## ordered Ge0.8Si0.2(001) in C2/m, 8.5 Å film, hydrogen-capped
PBEsol results
ionization energy: 4.8 eV

## orthorhombic lithium selenoindate(010), 4.3 Å film
r²SCAN+rVV10 results
ionization energy: 6.4 eV

## alpha-NaFeO2-type potassium bismuth disulfide(11-20), 10.2 Å film
r²SCAN+rVV10 results
ionization energy: 4.5 eV

## Bi3Sb3Se4Te5 in Cm, two-dimensional structure, 1 layer
HSE06@PBE results
remark: doubtful
ionization energy: 5.3 eV